DFT results

Formula; Symmetry; System; Functional; Remark; Result
Nb5Si3; I4/mcm; r2SCAN structure; r²SCAN; -; "ballistic conductance per area (across the (001) plane) 0.434 ×10¹⁵ S/m²; ballistic conductance per area (across the (100) plane) 0.409 ×10¹⁵ S/m²; ballistic conductance per area (across the (110) plane) 0.415 ×10¹⁵ S/m²; ballistic conductance per area (across the (101) plane) 0.418 ×10¹⁵ S/m²; ballistic conductance per area (across the (111) plane) 0.418 ×10¹⁵ S/m²"
individual Ni adatom on the bare Ta-terminated (0001) face of θ-phase TaN; -; -; r2SCAN+rVV10; "this method missed its lab check on metal adatoms; the program warned about an electronic state; the slab's magnetism may be an artefact"; adsorption energy from the free atom (negative if bound) -4.964 eV